r²SCAN gives the (111) surface of CrGa4 [Pnnm] (remark: perhaps lowered by a distortion) a surface energy of 0.88 J/m². r²SCAN predicts that MgCr2S4 [Fd-3m, #227] has a bulk modulus of 88 GPa. r2SCAN+rVV10 gives Ba3Ca2Si2N6 [C2/c, #15] a density of 4.75 g/cm³, an energy above competing phases of -34 meV/atom and a cohesive energy of 5.10 eV/atom. r²SCAN gives pyrochlore Gd2Ru2O7 a density of 7.79 g/cm³, an energy above competing phases of -14 meV/atom and a cohesive energy of 6.08 eV/atom. r²SCAN gives Ti6ZnSn [Pm-3, #200] a volume of 17.1 Å³ per atom. GGA-PBEsol predicts that Sm2FeGe4 [Amm2, #38] has a shear modulus of 54 GPa and a Young's modulus of 135 GPa. r²SCAN gives Cu2ZnSnSe2S2 [Fmm2, #42] a density of 5.17 g/cm³, an energy above competing phases of 21 meV/atom and a cohesive energy of 3.45 eV/atom. r²SCAN gives GdCr2Ge2C [P4/mmm, #123] a formation energy of -0.37 eV per atom. r²SCAN gives a (001)-oriented Mg7In5 surface [C2/m, #12] a surface energy of 0.47 J/m². r²SCAN gives Mg3PtAg2 [P-3m1, #164] a bulk modulus of 88 GPa. r²SCAN gives the (201) surface of Bi6Zn2Ru8O27 [C2] a surface energy of 1.05 J/m². HSE gives fluorite-type UN2 a calculated band gap of 1.46 eV. r²SCAN gives a (20-21)-oriented Ti2AlC MAX phase surface [P6_3/mmc, #194] a surface energy of 2.19 J/m². r²SCAN gives SrNi2As4 [Fddd, #70] a volume of 20.2 Å³ per atom. r²SCAN predicts that Sc3SnB [Pm-3m, #221] has a formation energy of -0.69 eV per atom. r2SCAN+rVV10 predicts that In2GeTe [I-42d, #122] has a density of 5.54 g/cm³, an energy above competing phases of 6 meV/atom and a cohesive energy of 3.18 eV/atom. PBEsol+DMFT at 600 K with a fixed double counting, paramagnetic gives LuNi4As2 [P42/mnm] a paramagnet's gap by DMFT of 0.0 eV, a mass enhancement by DMFT of 1.41, an electronic heat capacity coefficient γ by DMFT, per formula unit of 12.8 mJ/(mol K²), a largest instantaneous local moment along one axis by DMFT of 1.00 μB and a paramagnet's largest lasting local moment along one axis by DMFT of 0.09 μB. r²SCAN gives TiCoRuGa [F-43m, #216] a density of 8.88 g/cm³, an energy above competing phases of -4 meV/atom, a cohesive energy of 5.24 eV/atom and a states at Fermi level of 0.06 per eV per atom. r²SCAN predicts that BaMg2O3 [Immm] has a volume of 13.2 Å³ per atom. the RPA on the spins' coupling (on r2SCAN+U's orbitals) predicts that Fe5(PO4)4 [P-1] (remark: too small to rank the orders) has a lead of parallel spins by the RPA of -5 meV per magnetic atom. r²SCAN predicts that PdO2 [P42/mnm] has a volume of 10.7 Å³ per atom. r²SCAN gives SmYS2 [R-3m, #166] (remark: 4f moments left out) a magnetic moment of 0.00 μB per atom. derived from r2SCAN and from the RPA on formation and cohesion (on r2SCAN's orbitals) gives Nb5C2 [C2/c, #15] a disagreement between the RPA's formation energy and the functional's of 0.013 eV per atom. r2SCAN+U gives Sr2VO(PO4)2 [Cc, #9] a density of 4.25 g/cm³ and an energy above competing phases of -20 meV/atom.